We ran optB88-vdW//rev-vdW-DF2 on the reaction 1/2 [RhCl(CO)2]2(g) + 1/3 NH3(g) → Rh(s) + 2 CO(g) + 1/6 N2(g) + HCl(g) (remark: this method missed its lab check, putting depositions too far uphill) and found that its ΔE_rxn (electronic) is 1.88 eV, its reaction Gibbs energy at 200 °C with all gaseous species at partial pressures of 1 bar is 0.13 eV, its reaction Gibbs energy at 300 °C with all gaseous species at partial pressures of 1 bar is -0.19 eV and its reaction Gibbs energy at 400 °C with all gaseous species at partial pressures of 1 bar is -0.50 eV.
We ran HSE06 ΔSCF on r2SCAN+rVV10 geometries on a Cl atom (bonded to Ge of the surface) of reacted ClF3 (split into Cl (on Ge) and 3 × F (on Ge)) on pristine p(2×2)-reconstructed Ge(100) with buckled dimers (coverage 0.78 per nm²) (remark: other products may be lower) and found that its Cl 2p3/2 binding energy (referenced to the vacuum level of the adsorbate-free surface, calibrated to one measured line) is 203.00 eV.
When Al segregant at the O-terminated Rh(111)/SiO2(0001) coincidence interface (SiO2 as α-quartz) (one solute atom per 0.81 nm², matched at 13:4 surface cells, rotated by 13.9°, SiO2 strained by -1.5% and -1.5%) is calculated with PBEsol (remark: not checked against measurements; an idealized interface, with no sites tried inside the SiO2; a lower, rearranged form isn't counted), the segregation energy at the most stable site, relative to a substitutional site in bulk Rh (negative = favorable segregation) is -1.52 eV.
We ran r2SCAN ΔSCF on an In atom (with a share of the trapped electrons; neighbours O at 2.12, 2.23, 2.25 and 2.41 Å; nearest metal Zn at 2.58 Å; 1.67 Å from the defect) at an O vacancy (charge 0; the missing O was bonded to 1 In, 1 Ga and 1 Zn; nearest metals In at 1.7 Å, Zn at 2.0 Å, Ga at 2.1 Å, Zn at 2.8 Å and Ga at 3.1 Å) in amorphous InGaZnO4 generated with a cooling rate of 3 K/ps (remark: not checked against measurements; a learned potential made the glass; it may ionize in a larger cell) and found that its indium 3d core-level binding energy minus its mean value in the film without defects is -0.66 eV.